DFT-r2SCAN gives trigonal Ba3LiNb2O9 in P-3m1 a lattice parameter a of 5.815 Å and a lattice parameter c of 7.185 Å.

DFT-r2SCAN gives a neutral Al-on-Ge antisite in Al5Ge in Cmmm (36-atom cell, Ge-rich) a formation energy E_f of -0.8 eV.

r2SCAN+SOC predicts that Ti_{Ta} (site 1 of 2) in monoclinic AlMoN2Ta2 in P21/m (1 of 8 replaced) has a DOS within ~0.4 eV of E_F of 0.343 states/eV per atom.

rev-vdW-DF2 gives the (11-20) surface of Cu3Al in P3m1 (5.3 Å film) a DOS within ~0.2 eV of E_F of 0.395 states/eV per atom.